DFT results

HSE06 on r2SCAN geometries gives an O atom (bonded to 4 Zn; 3.41 Å from the defect) at an O vacancy (charge 0; the missing O was bonded to 1 In and 2 Zn; nearest metals Zn at 1.6 Å, Zn at 1.7 Å, In at 1.8 Å, Zn at 2.8 Å and In at 3.0 Å) in a-In–Ga–Zn–O with cation ratio In:Ga:Zn = 1:1:4 (remark: such values missed their lab check; a learned potential made the glass) a C_Q(¹⁷O) of 1.86 MHz.
LAK on r2SCAN geometries gives an O atom (bonded to 1 Ga and 2 Zn; 3.10 Å from the defect) at an O vacancy holding one H (charge -1; as H on metal; the missing O was bonded to 1 In, 1 Ga and 1 Zn; nearest metals In at 1.9 Å, Ga at 2.0 Å, Zn at 2.4 Å, In at 2.5 Å and Ga at 3.0 Å) in a-In–Ga–Zn–O with cation ratio In:Ga:Zn = 3:2:1 (remark: such values missed their lab check; a learned potential made the glass; it may ionize in a larger cell; metals trap two of the electrons, and in HSE06 such forms are almost never as stable as charge +1; includes a lasting rearrangement of the glass) a C_Q(¹⁷O) of 3.87 MHz.
LAK on r2SCAN geometries predicts that an O atom (bonded to 1 In and 3 Zn; 3.50 Å from the defect) at an O vacancy holding two H (charge +2; as one H on metal and a hydroxyl; the missing O was bonded to 1 In and 3 Zn; nearest metals In at 1.9 Å, Zn at 2.2 Å, Zn at 2.2 Å, Zn at 2.3 Å and In at 3.3 Å) in amorphous In-Zn oxide (In:Zn = 1:3) (remark: such values missed their lab check; a learned potential made the glass) has a C_Q(¹⁷O) of 1.94 MHz.
DFT (r2SCAN) predicts that an O atom (bonded to 3 In and 1 Ga; 3.92 Å from the defect) at interstitial H (charge +1; as a hydroxyl; nearest metals In at 2.6 Å, In at 2.8 Å, In at 2.8 Å, Ga at 3.3 Å and In at 3.6 Å) in amorphous InGaO_x (In/Ga = 2/1) (remark: such values missed their lab check; a learned potential made the glass) has a C_Q(¹⁷O) of -3.75 MHz and a η_Q of 0.20.
HSE06 on r2SCAN geometries predicts that an O atom (bonded to 1 Ga and 3 Zn at 1.88 to 2.17 Å) in amorphous GaZnO_x (Ga/Zn = 1/2) (pristine, quenched model 5) (remark: such values missed their lab check; a learned potential made the glass) has a C_Q(¹⁷O) of 1.99 MHz.
LAK on r2SCAN geometries gives an O atom (bonded to 2 In and 1 Ga; 3.57 Å from the defect) at an O vacancy (charge +2; the missing O was bonded to 2 In and 2 Zn; nearest metals Zn at 1.8 Å, In at 2.3 Å, In at 2.3 Å, Zn at 2.8 Å and Ga at 3.3 Å) in a-In–Ga–Zn–O with cation ratio In:Ga:Zn = 1:1:2 (remark: such values missed their lab check; a learned potential made the glass) a C_Q(¹⁷O) of -3.18 MHz.
HSE06 on r2SCAN geometries predicts that an O atom (bonded to 1 In and 2 Ga; 3.10 Å from the defect) at interstitial H (charge -1; as a hydroxyl; nearest metals Ga at 2.5 Å, In at 2.7 Å, Ga at 2.7 Å, Ga at 2.9 Å and Ga at 2.9 Å) in amorphous InGaO_x (In/Ga = 1/5) (remark: such values missed their lab check; a learned potential made the glass; metals trap two of the electrons, and in HSE06 such forms are almost never as stable as charge +1) has a C_Q(¹⁷O) of 5.15 MHz.
HSE06 on r2SCAN geometries gives an O atom (bonded to 2 In, 1 Ga and 1 Zn; 2.44 Å from the defect) at an O vacancy with one H 5.5 Å away (charge +1; as H on metal; the missing O was bonded to 1 In and 2 Ga; the metals nearest to the vacant site are Ga at 1.8 Å, Ga at 2.1 Å, In at 2.3 Å, Ga at 2.8 Å and Ga at 3.3 Å) in amorphous In-Ga-Zn oxide (In:Ga:Zn = 2:3:1) (remark: such values missed their lab check; a learned potential made the glass) a C_Q(¹⁷O) of -1.35 MHz.
LAK on r2SCAN geometries predicts that an O atom (bonded to 1 In, 1 Ga and 2 Zn; 3.52 Å from the defect) at interstitial H (charge -1; as a hydroxyl; nearest metals Zn at 2.6 Å, Zn at 2.7 Å, In at 2.7 Å, Ga at 3.0 Å and Zn at 3.2 Å) in a-In–Ga–Zn–O with cation ratio In:Ga:Zn = 2:1:2 (remark: such values missed their lab check; a learned potential made the glass; it may ionize in a larger cell; metals trap two of the electrons, and in HSE06 such forms are almost never as stable as charge +1; includes a lasting rearrangement of the glass) has a C_Q(¹⁷O) of -2.87 MHz.
HSE06 on r2SCAN geometries gives an O atom (bonded to 1 In and 2 Ga; 3.78 Å from the defect) at an O vacancy (charge 0; the missing O was bonded to 3 Ga; nearest metals Ga at 1.5 Å, Ga at 1.6 Å, Ga at 2.6 Å, Ga at 3.5 Å and Zn at 3.5 Å) in a-In–Ga–Zn–O with cation ratio In:Ga:Zn = 1:4:1 (remark: such values missed their lab check; a learned potential made the glass) a C_Q(¹⁷O) of 5.32 MHz.
HSE06 on r2SCAN geometries gives an O atom (bonded to 4 Zn; 3.32 Å from the defect) at an O vacancy (charge 0; the missing O was bonded to 1 In and 3 Zn; nearest metals In at 1.8 Å, Zn at 1.9 Å, Zn at 2.1 Å, Zn at 2.7 Å and Zn at 3.7 Å) in a-In–Ga–Zn–O with cation ratio In:Ga:Zn = 5:1:6 (remark: such values missed their lab check; a learned potential made the glass) a C_Q(¹⁷O) of 2.82 MHz.
DFT (r2SCAN) gives an O atom (bonded to 2 Ga and 1 Zn; 2.60 Å from the defect) at interstitial H (charge -1; as a hydroxyl; nearest metals Ga at 2.4 Å, Ga at 2.5 Å, Ga at 2.6 Å, Ga at 2.8 Å and Zn at 3.0 Å) in amorphous GaZnO_x (Ga/Zn = 2/1) (remark: such values missed their lab check; a learned potential made the glass; metals trap two of the electrons; includes a lasting rearrangement of the glass) a C_Q(¹⁷O) of 5.32 MHz and a η_Q of 0.62.